Computed values

At the hybrid DFT (HSE06) level, a (100)-oriented Al2 As6 Ga3 In1 surface in #5 (12.1 Å film) shows an ionisation energy of 5.51 eV.

According to r2SCAN+SOC, a (001)-oriented Cd1 Pb2 S3 surface in #63 (8.7 Å film) has an ionisation energy of 4.81 eV.

According to DFT-PBEsol, a (100)-oriented Cd2 Te3 Zn1 surface in #5 (20.2 Å film) has an ionisation energy of 5.21 eV.

According to DFT (r2SCAN), a (110)-oriented β-cobalt pyroarsenate surface (14.9 Å film) (remark: doubtful: the cells may differ in a second way, such as a distortion that only some of them made, so their differences needn't come from the stated change) has an ionisation energy of 5.76 eV.

At the vdW-DF-cx level, a (010)-oriented Hg2 S4 Se1 Zn3 surface in #8 (5.9 Å film) shows an ionisation energy of 5.62 eV.

According to HISS, a (110)-oriented As2 Ga1 K2 Li1 surface in #64 (9.6 Å film) has an ionisation energy of 3.65 eV.

At the rev-vdW-DF2 level, a nanosheet of molybdenum ditelluride shows an ionisation energy of 4.97 eV.

According to N12, a (100)-oriented As1 F5 O1 Rb2 surface in #107 (11.8 Å film) has an ionisation energy of 6.15 eV.

At the SCAN+rVV10 level, a (100)-oriented Cs1 Li1 Mg1 S2 surface in #119 (8.3 Å film) shows an ionisation energy of 5.30 eV.

At the DFT-PBEsol level, a (010)-oriented Bi1 Lu1 O4 surface in #13 (10.8 Å film) (remark: doubtful: the cells may differ in a second way, such as a distortion that only some of them made, so their differences needn't come from the stated change) shows an ionisation energy of 7.19 eV.

According to DFT (r2SCAN), a (100)-oriented Ca1 Cl2 Cs2 I2 surface in #139 (8.1 Å film) has an ionisation energy of 5.40 eV.

At the HSE12s+SOC level, a (110)-oriented As1 Bi1 Ga2 surface in #122 (14.9 Å film) shows an ionisation energy of 4.47 eV.

At the DFT (r2SCAN) level, the (11-20) surface of La2CoAlO6 in R-3 (10.7 Å film) shows an ionisation energy of 5.55 eV.

According to r2SCAN+D3(BJ)-ATM, the (110) surface of CuBO2 in I-42d (12.2 Å film) has an ionisation energy of 4.78 eV.

At the hybrid DFT (HSE06) level, the (110) surface of Ta2S3 in P21/m (5.7 Å film) (remark: doubtful: this k-mesh is coarse for a metal) shows an ionisation energy of 4.64 eV.

According to DFT-PBEsol, a (100)-oriented K1 La1 Na1 Nb1 O5 surface in #129 (5.8 Å film) has an ionisation energy of 5.14 eV.

According to HISS, a (11-20)-oriented Cu1 Ge1 P1 S1 surface in #160 (3.7 Å film) has an ionisation energy of 6.28 eV.

At the BLYP+D3(BJ) level, a (010)-oriented Cd1 Cs1 Li1 O2 surface in #2 (5.6 Å film) shows an ionisation energy of 3.22 eV.

According to HSE12s, the (010) surface of Bi3AsSe3 in P21/m (8.4 Å film) has an ionisation energy of 5.32 eV.

According to rVV10, a nanosheet of Sb6 Se2 Te7 in #8 (1 layer) (remark: doubtful) has an ionisation energy of 5.19 eV.

At the hybrid DFT (HSE06) level, a (0001)-oriented bismuth sulfide surface in #167 (9.3 Å film) shows an ionisation energy of 5.16 eV.

At the r2SCAN+D3(BJ)-ATM level, a (100)-oriented Cu1 O1 Se1 Y1 surface in #129 (5.8 Å film) shows an ionisation energy of 3.39 eV.

At the r2SCAN+SOC level, the (110) surface of Rb2PdF3Cl in Amm2 (7.1 Å film) shows an ionisation energy of 5.01 eV.

At the DFT-PBEsol level, a (11-20)-oriented Cu1 La1 S2 surface in #156 (10.1 Å film) shows an ionisation energy of 4.05 eV.

At the sX-LDA level, a (100)-oriented magnesium titanate surface in #2 (10.0 Å film) shows an ionisation energy of 6.87 eV.

According to DFT-PBEsol, a (11-20)-oriented Al4 As1 P2 Sb1 surface in #156 (8.0 Å film) has an ionisation energy of 5.22 eV.

According to DFT (r2SCAN), a thin film exposing the (001) face of Nb1 O4 Rh1 (about 13 Å thick (on the ordered crystal's own axes)) has an ionisation energy of 6.05 eV.

According to HSE12s, a (010)-oriented Fr2 Te3 Zn2 surface in #12 (4.5 Å film) (remark: doubtful: the cells may differ in a second way, such as a distortion that only some of them made, so their differences needn't come from the stated change) has an ionisation energy of 4.78 eV.

According to DFT-PBEsol, a (010)-oriented As2 B1 In3 Sb2 surface in #8 (10.5 Å film) has an ionisation energy of 4.73 eV.

According to hybrid DFT (HSE06), a (100)-oriented Mg1 Se4 Si1 Tl2 surface in #121 (11.9 Å film) has an ionisation energy of 6.26 eV.

At the DFT-PBEsol level, a (100)-oriented Gd2S3-type scandium oxide surface (11.2 Å film) shows an ionisation energy of 6.67 eV.

According to HISS, a thin film exposing the (001) face of As1 Ca1 Li1 (about 8 Å thick) has an ionisation energy of 3.00 eV.